amorphous InGaZnO4, Zn atom (bonded to 5 O; 2.96 Å from the defect) at interstitial H (charge +1; as a hydroxyl; nearest metals Zn at 2.3 Å, In at 2.5 Å, In at 2.6 Å, Ga at 2.8 Å and Zn at 3.0 Å) by LAK on r2SCAN geometries (remark: such values missed their lab check; a learned potential made the glass) → QCC C_Q for Zn-67 -23.3 MHz
α-cristobalite SiO2(101) surface with 4.9 single silanols/nm², etch step (*NH)2(*O)SiF + HF(g) → (*NH)2SiF2 + *OH (HF breaking the Si-O back bond; NH in place of two of the site's O neighbours), 1.63 nm² cell by r2SCAN+rVV10 → outward supercell dipole with surface-bound products minus that of the starting surface -0.13 e Å